Computed values

Within r2SCAN+D3(BJ), Ga2TeSe in No. 160 is found to have a formation energy from the elements of -0.52 eV per atom.
AuCu4Ag in F-43m was studied in LDA, where its formation energy from the elements equals 0.03 eV per atom.
CeHI2 in No. 194 was studied in SCAN+rVV10, where its total magnetic moment per atom equals 0.25 μB per atom.
Within PET-OMat-S+D3(BJ) (machine-learned potential), Zn5S2Se3 in No. 160 is found to have a κl,avg (300 K) of 13.21 W m-1 K-1, a phonon thermal conductivity κph in the plane normal to c at 300 K of 14.34 W m-1 K-1, a c-axis lattice thermal conductivity at 300 K of 10.95 W m-1 K-1 and an average lattice thermal conductivity of the isotopically pure crystal at 300 K of 13.78 W m-1 K-1.
BiCa2ScO6 in No. 146 (sheared by +2.25% between the [0001] and [11-20] axes) was studied in r2SCAN, where its average nearest-neighbor distance equals 2.119 Å, its shortest bond length from Ca to its first coordination sphere equals 2.318 Å and its longest Ca–neighbour distance in the first coordination sphere equals 2.499 Å.
Y2CdCu in P4/mmm was studied in LDA, where its formation energy from the elements equals -0.25 eV per atom.
AgYS2 in No. 10 was studied in PBEsol, where its polycrystalline transverse sound velocity equals 2.176 km/s and its elastic Debye temperature θD equals 258.2 K.
Within HSE06, Sn2Ru in No. 140 (-0.8% equibiaxial strain in (100)) (remark: without LO-TO splitting) is found to have an ω_max(Γ) of 246 cm^-1.